DFT results

Calculations on the germanium–lutetium neutral-atom pair in isolation (pair energy minus the sum of the isolated-atom energies, lowest state found) with scalar-relativistic Hartree-Fock (remark: not checked against measurements) yield an interatomic potential at 0.8 Å of 458.1 eV, an interatomic potential at 0.9 Å of 280.1 eV, an interatomic potential at 1 Å of 177.2 eV, an interatomic potential at 1.1 Å of 113.8 eV, an interatomic potential at 1.2 Å of 73.79 eV and an interatomic potential at 1.3 Å of 48.31 eV. With ωB97X-D3(BJ), we obtain for gaseous InMe(SMe)⁺ (singlet, cation of: (methanethiolato)(methyl)indium) a central atom–ligand distance d(In–C) of 2.086 angstrom, an In–S interatomic distance of 2.279 angstrom and a θ(C–In–S) of 178 degrees. Calculations on a single Cu atom adsorbed on clean InP(110) with transition-state theory on r2SCAN+rVV10 (remark: this method missed its lab check on barriers) yield a single-path hopping rate in the second most favorable direction at 25 °C of 0.00022 s⁻¹, a single-path hopping rate in the second most favorable direction at 100 °C of 0.35 s⁻¹, a single-path hopping rate in the second most favorable direction at 250 °C of 1500 s⁻¹ and a single-path hopping rate in the second most favorable direction at 400 °C of 160000 s⁻¹. With PBEsol, we obtain for the band of the antisymmetric Si-O stretch of O bonded to two Si (mixed with the bend of OH bonded to Si; one mode per cell) at the reacting site before the step O-H* + O-SiMe2(NMe2)* → (O)2SiMe2* + HNMe2 (earlier: SiMe2(NMe2)2 binds at O-H and loses NMe2 as HNMe2) on amorphous SiO₂ with a surface OH density of 4.1 nm⁻² (slab model with a cell area of 1.5 nm²) (remark: such values missed their lab check in r2SCAN+rVV10; one small patch, and a learned potential made the glass) a ν̃_harm of 1028 1/cm.